First-principles data

- F6NaRhSr (space group P312, No. 149): DFT (r2SCAN) (remark: doubtful) me* 4.75 mₑ
- CaAgSCl (space group R-3m): r2SCAN+D4 me* 0.50 mₑ